First-principles data

DFT (r2SCAN) run on LaIr (Cmcm) finished: bulk modulus = 94 GPa
DFT (r2SCAN) run on Hf3MoZn2 (Cmmm) finished: bulk modulus = 130 GPa
DFT (r2SCAN) run on UCoGe (Pnma) finished: bulk modulus = 105 GPa
r2SCAN+rVV10 run on Cs3Y3HgCd2Se9 (Cmcm) finished: bulk modulus = 28 GPa
DFT (r2SCAN) run on LaMo2O6 (P-31m) finished: bulk modulus = 143 GPa
r2SCAN+rVV10 run on Bi8Ge7MoTe20 (Cm) finished: bulk modulus = 31 GPa
DFT (r2SCAN) run on melilite-type strontium zinc silicate finished: bulk modulus = 98 GPa
DFT (PBEsol) run on Ti3Ga2N (P4132) finished: bulk modulus = 172 GPa